Compound, Symmetry, Functional, Remark, Bulk/shear modulus ratio, Compressional wave velocity [km s⁻¹], vt [km s⁻¹], Mean acoustic wave velocity [km s⁻¹], Debye temperature θD [K], Minimum lattice thermal conductivity [W/(m·K)]
Sc4AuZnGa2, R-3m, r2SCAN, "metallic, and in good metals electrons carry most of the heat", 2.01, 4.88, 2.67, 2.98, 333, 0.80
Ca2Cu4SnAs3, P-4m2, r2SCAN, "metallic, and in good metals electrons carry most of the heat", 2.56, 4.55, 2.30, 2.58, 292, 0.73
PtAlCrO6, P42nm, r2SCAN, "metallic, and in good metals electrons carry most of the heat", 2.10, 7.58, 4.09, 4.56, 638, 1.9
meyerhofferite (CaB3O3(OH)5·H2O), -, r²SCAN+rVV10, -, 1.73, 5.72, 3.27, 3.63, 532, 1.7